When the etch step (*O)SiF3 + CH3F(g) → *OCH3 + SiF4(g) (CH3F breaking the last Si-O back bond; once the site has reacted with 1 HF) on α-quartz SiO2(0001) with 9.7 F per nm² (1.44 nm² cell) is calculated with rev-vdW-DF2//r2SCAN+rVV10 (remark: not checked against measurements), the energy of adsorption before reaction (negative = favourable) is -0.23 eV.
When the etch step (*Ge)GeF3 + Br(g) → *Ge• + GeBrF3(g) (Br• breaking the last Ge-Ge back bond; once the site has reacted with 2 F2) on (110) surface of germanium with one F atop every top-layer Ge atom (A = 1.36 nm² per surface cell) is calculated with rev-vdW-DF2//r2SCAN+rVV10 (remark: not checked against measurements; without the halogen atom's spin-orbit coupling), the adsorption energy of the reactant in the initial state, negative when bound is -0.16 eV.
We ran rev-vdW-DF2//r2SCAN+rVV10 on the ligand transfer F* + Htfac → tfac* + HF (tfac = trifluoroacetylacetonate), which hands tfac to a top Hf atom (originally bonded to 5 F and 3 O) on F-covered monoclinic HfO2(-111), 18.3 F atoms/nm² (A = 1.31 nm² per surface cell) (remark: not checked against measurements; the starting site has a lower form; the surface is metastable, as it has a lower form) and found that its adsorption energy of the reactant in the initial state, negative when bound is -0.77 eV, its energy change of reaction, separated reactants to products after desorption is -0.06 eV and its ΔE from separated reactants to adsorbed products, prior to desorption is 0.79 eV.
When the etch step F2(g) → F (on its neighbour Si) + F (on the site's own Si), with the surface's Si-Si and Si-Si (the named bond) parted, and Si-Cl formed (the first reaction of F2 near the Si-Si back bond of (*Si)2SiCl2; once the site has reacted with 1 Cl2) on (111) surface of silicon with one Cl atop every top-layer Si atom (A = 1.15 nm² per surface cell) is calculated with r2SCAN+rVV10 (remark: not checked against measurements; an adsorbed atom starts beneath the surface; includes the strain of a crowded layer), the adsorption energy of the reactant in the initial state, negative when bound is -0.12 eV and the energy change from the separated reactants to the product is -7.67 eV.
We ran rev-vdW-DF2//r2SCAN+rVV10 on the reaction CH4(g) → CH3* + H* (dissociative adsorption; CH3 goes to the In adatom and H to the N rest atom) at an adatom and the nearest rest atom (bare In and bare N) on clean InN(000-1)-(2×2) with In adatoms (lateral cell area of 1.30 nm²) (remark: not checked against measurements) and found that its ΔE_ads before reaction (negative if bound) is -0.16 eV and its energy change on going from the separated reactants to the product is -2.02 eV.
We ran HSE06-D3(BJ)//r2SCAN+rVV10 on the etch step Cl2(g) → Cl (on a further Ge) + Cl (on a further Si), with the surface's Si-Ge parted (the first reaction of Cl2 near the Ge-Si back bond of (*Ge)(*Si)(*SiH)GeH) on (2×1)-reconstructed Si0.5Ge0.5(100) surface with each dimer atom terminated by one hydrogen atom (at a site with one Ge that starts bonded to H at 1.54, Si at 2.40, Si at 2.46 and Ge at 2.44 Å, 1.22 nm² cell) (remark: not checked against measurements; one random arrangement of the alloy) and found that its energy of adsorption before reaction (negative = favourable) is -0.28 eV and its E_rxn (product minus isolated reactants) is -3.16 eV.
When the etch step NF3(g) → 2 F (each on 1 Zr) + F (on 2 Zr) + N (on 1 O), which forms NO, with the surface's Zr-O and Zr-O parted, where the NO is held as a cation (NF3 breaking its N-F bond) on uncovered monoclinic ZrO2 (-111) (A = 1.33 nm² per surface cell) is calculated with RPBE//r2SCAN+rVV10 (remark: not checked against measurements), the adsorption energy of the reactant in the initial state, negative when bound is 0.22 eV and the energy change from the separated reactants to the product is -4.50 eV.